Formula; Symmetry; System; Functional; Remark; Result; experimental value
beta-Ge3N4; -; neutral F_i center, N-rich environment, 28 atoms per supercell; LDA; doubtful: it includes the strain energy of another functional's geometry; E_form -1.14 eV; -
Nb1 Re1 S4; -; Ta_Nb center in a sheet, x_Ta = 16.7%; HSE06@PBE; -; CBM depth below vacuum 4.07 eV; -
Nb2CrCo3; P63/mmc; -; LAK; -; DOS near EF (about ±0.4 eV) 1.040 states/eV per atom; -
anatase HfO2; I41/amd; (110) surface, 7.0 Å film; GGA-PBEsol; -; CBM depth below vacuum 2.51 eV; HfO2 (phase not stated): electron affinity 2.5 eV
HfSeTe; -; Cl substituting for Te in a sheet, 1 in 12; GGA-PBEsol; -; "lattice constant a 3.776 angstrom; geometric thickness (center to center of the outermost atoms) 3.416 angstrom; ⟨dNN⟩ (dopant site, 3-fold coordination) 2.655 angstrom; relative change in area per atom -1.019 %"; -
Si3Ge3N8; C2; -; GGA-PBE; doubtful; hole effective mass mh* harmonically averaged over directions 1.429 m₀; -
tetragonal BaNi2As2; No. 139; -; r²SCAN; -; DOS near EF (about ±0.4 eV) 0.700 states/eV per atom; -
rocksalt SnAs; No. 225; -; GGA-PBEsol; -; E_form -0.11 eV/atom; -
Hf1 O4 Zr1; No. 88; (110) surface, t_film = 5.4 Å; LDA; doubtful: it includes the strain energy of another functional's geometry; E_surf 2.08 J/m²; -
tetragonal LaC2; I4/mmm; (110) surface, 14.0 Å film; LDA; doubtful: it includes the strain energy of another functional's geometry; E_surf 0.75 J/m²; -
N3 Nb1 Ta2; -; (10-10)-oriented film, around 14 Å in thickness, indices relative to the ordered structure's axes; RPBE; -; DOS near EF (about ±0.2 eV) 0.393 states/eV per atom; -
Au1 In1 Se1 Te1; No. 160; (11-20) surface, t_film = 6.8 Å; rev-vdW-DF2; doubtful: it includes the strain energy of another functional's geometry; E_surf 0.31 J/m²; -